BaSi4O9 in P-6c2, In substituting for Si (6-fold site), 1 in 8 by DFT (PBEsol) → energy of substitution 5.83 eV
CaNiGa6 in P4/mmm, neutral Ga vacancy (5-fold site), 32-atom cell, from the pure elements by MACE-MPA-0 (machine-learned potential) → formation energy E_f 0.71 eV
Cu3In2GaSe6 in C2, No. 5, Mn_Cu center (site 2 of 4), site fraction 1/6 by DFT (LDA) (remark: doubtful: it includes the strain energy of another functional's geometry) → energy of substitution 1.49 eV
B2 nickel monoaluminide, Cr_Ni center, dopant: Cr, 25% by DFT (PBEsol) (remark: doubtful: the average over energy may be far from the value at the Fermi level itself, and can even change the other way) → DOS near EF (about ±0.4 eV) 0.679 states/eV per atom
K2NiF4-type dibarium stannate, C_O center (next to 1 Sn), dopant: C, 25% by DFT (LDA) → M_tot per cell 2 μB, largest local magnetic moment (spin contribution) 1.144 μB
RhPt5, slab model of the (100) surface, ≈10 Å thick, Pt → Ir substitution at the outermost Pt sites by hybrid DFT (HSE06) → work function Φ 5.84 eV
cadmium(II) telluride (010) in Pbca, No. 61, thickness t = 13.8 Å by hybrid DFT (HSE06) → surface energy γ 0.15 J/m²
BaFeRhAs2 in I-4m2, No. 119, neutral Rh_As center, 25-atom supercell, referenced to the pure elements by MS-B86bl (remark: doubtful: it includes the strain energy of another functional's geometry) → formation energy E_f 2.35 eV
Ba4PI5 in C2/m, No. 12 by optB88-vdW (remark: doubtful) → harmonic mean of the directional hole effective masses 0.826 mₑ
ZrTeS4, Se_S center (next to 2 Te and 1 Zr) in a sheet, site fraction 1/48 by hybrid DFT (HSE06) (remark: doubtful: the cells may differ in a second way, such as a distortion that only some of them made, so their differences needn't come from the stated change) → IP 6.50 eV
HfCu2Si2 in I4/mmm, No. 139, Zn_Si center, site fraction 1/10 by DFT (LDA) (remark: doubtful: it includes the strain energy of another functional's geometry) → energy of substitution 0.04 eV
TaCrMo4C4 in P2/m by r2SCAN+SOC → total magnetic moment per atom 0.15 μB/atom
FePtCu in Imm2, neutral Cu vacancy, 27-atom cell, from the pure elements by SevenNet-l3i5 (machine-learned potential) (remark: doubtful: it relaxed to a cell whose proportions differ from the given one's by over 8%) → formation energy E_f 0.85 eV
V4Cr2Mn3 in P-3m1, No. 164, neutral Va_V center (next to 3 Cr, 7 Mn and 4 V), 36-atom supercell, referenced to the pure elements by DFT (PBEsol) → formation energy E_f 3.25 eV
Mo2V2S7Se in P3m1, No. 156, Cr_Mo center (site 1 of 2), site fraction 1/6 by MACE-MPA-0 (machine-learned potential) (remark: doubtful: it includes the strain energy of another functional's geometry) → energy of substitution 1.17 eV
TaW3Mo4 (010) in Immm, No. 71, thickness t = 8.9 Å by DFT (r2SCAN) → DOS near EF (about ±0.2 eV) 0.682 states/eV per atom